DFT results

With MACE-MPA-0 (machine-learned potential), we obtain for Pb4SnS5 (C2/m) a cell volume per atom of 26.8 Å3/atom.